Computed values

amorphous form of In2O3, In atom (neighbours O at 2.11, 2.12, 2.12 and 2.13 Å; H at 2.05 Å; nearest metal In at 3.27 Å; 2.05 Å from the defect) at interstitial H (charge -1; as H on metal; nearest metals In at 2.0 Å, In at 2.1 Å, In at 2.4 Å, In at 2.8 Å and In at 3.3 Å) / r2SCAN (remark: not checked against measurements; a learned potential made the glass; usually not the lowest form at this charge; without the cell's charged background, about 0.2 eV higher per unit of positive charge; with the core hole its sign may differ) / In 1s binding energy shift without final-state effects, relative to the In average in the defect-free film 0.43 eV / initial-state In 1s core-level binding energy shift relative to the same atom in the defect-free structure -0.17 eV
HBr* on tetragonal MoSi2(110) (Mo/Si termination) / rev-vdW-DF2 / ΔZPE of adsorption 0.03 eV / net adsorbate charge (Bader partitioning of the electron density) 0.00 e / adsorbate-induced work function change, one adsorbate per 1.25 nm² -0.31 eV / upper end of the adsorbate's harmonic vibrational spectrum 2261 cm⁻¹